Simulation summary

Crystal & Symmetry & System & Method & Remark & Result \\
\hline
orthorhombic ordered In$_{0.5}$Al$_{0.5}$PSe$_{4}$ & P222, orthorhombic & - & r2SCAN and r2SCAN+rVV10 & - & total (electronic + ionic) dielectric constant 6.7 \\
triclinic Hg(HF)$_{2}$(AsF$_{6}$)$_{2}$ & P$\bar{1}$, triclinic & - & r2SCAN+rVV10 & - & energy above the ground-state hull 1 meV per atom; cohesive energy 3.34 eV/atom; ρ 4.32 g/cm³; formation enthalpy with spin-orbit coupling -2.077 eV/atom \\
orthorhombic NiFeO(PO$_{4}$) & Pnma, orthorhombic & temp. 600 K & r2SCAN+U & - & κ$_{L}$ along a in a single 100 nm grain 1.9 W m⁻¹ K⁻¹; intragrain lattice thermal conductivity along b for a grain size of 100 nm 2.8 W m⁻¹ K⁻¹; lattice thermal conductivity κ$_{L}$ of an individual 100 nm crystallite along the c axis 2.1 W m⁻¹ K⁻¹ \\
Ag5VS4F2 & Amm2 & holes & r2SCAN+SOC & The undoped crystal's own electrons and holes change the coefficient by 10 μV/K or more up to 10¹⁹ per cm³ at 600 K and up to 10²⁰ at 900 K, and the second set's often at heavier doping and lower temperature too. Those values hang on the gap, and on giving electrons and holes the same relaxation time. r2SCAN usually makes a gap too narrow. HSE06 gives these bands a gap of 1.10 eV & absolute Seebeck coefficient S(T = 300 K) at doping level N = 1e+18 cm⁻³ 632 μV K⁻¹; absolute Seebeck coefficient S(T = 300 K) at doping level N = 1e+19 cm⁻³ 434 μV K⁻¹; absolute Seebeck coefficient S(T = 300 K) at doping level N = 1e+20 cm⁻³ 239 μV K⁻¹; absolute Seebeck coefficient S(T = 300 K) at doping level N = 1e+21 cm⁻³ 72 μV K⁻¹ \\
trigonal K$_{2}$SnAs$_{2}$S$_{6}$ & P$\bar{3}$, trigonal & - & r2SCAN+SOC & - & Seebeck coefficient α at 900 K without doping -495 μV K⁻¹ \\
monoclinic In$_{2}$CrZr$_{2}$Se$_{6}$ & C2/m, monoclinic & - & r2SCAN+rVV10 & has imaginary modes; without LO-TO splitting & maximum zone-center phonon frequency (no LO-TO splitting) 248 cm^-1 \\
orthorhombic Y$_{2}$SeS$_{2}$ & Immm, orthorhombic & - & r2SCAN+rVV10 & without LO-TO splitting & maximum zone-center phonon frequency (no LO-TO splitting) 313 cm^-1 \\
monoclinic TiV$_{2}$O$_{6}$ & Cm, monoclinic & - & r2SCAN+U and HSE06 & - & largest thickness-shear coupling k² 6.3 %; maximum effective transverse piezoelectric coefficient e$_{31}$,f 2.02 C/m2; largest piezoelectric energy harvesting (PEH) figure of merit 18.3 GPa \\
monoclinic Cs$_{2}$Mn(SO$_{4}$)F$_{3}$ & P2$_{1}$/c, monoclinic & - & r2SCAN+U and HSE06 & - & ε$_{inf}$ 2.38; lattice contribution to the static dielectric constant 3.90; index of refraction 1.54; n$_{max}$ − n$_{min}$ 0.046; normal-incidence reflectance below the band gap 0.045; α$_{el}$ 15.0 Å³ per formula unit \\
α-tin monoselenide & Pnma, orthorhombic & - & DFT (r2SCAN) & - & Fröhlich α for holes 0.49; Fröhlich coupling constant α$_{e}$ 0.41 \\
rhombohedral K$_{2}$LiAlH$_{6}$ & R$\bar{3}$m, rhombohedral & electrons & HSE06+SOC & - & absolute Seebeck coefficient S(T = 300 K) at doping level N = 1e+18 cm⁻³ -389 μV K⁻¹; absolute Seebeck coefficient S(T = 300 K) at doping level N = 1e+19 cm⁻³ -200 μV K⁻¹; absolute Seebeck coefficient S(T = 300 K) at doping level N = 1e+20 cm⁻³ -62 μV K⁻¹ \\
orthorhombic Ca$_{3}$Ga$_{4}$O$_{9}$ & Cmm2, orthorhombic & temp. 600 K & DFT (r2SCAN) & - & κ$_{L}$ along a in a single 100 nm grain 1.4 W m⁻¹ K⁻¹; intragrain lattice thermal conductivity along b for a grain size of 100 nm 1.4 W m⁻¹ K⁻¹; lattice thermal conductivity κ$_{L}$ of an individual 100 nm crystallite along the c axis 1.4 W m⁻¹ K⁻¹ \\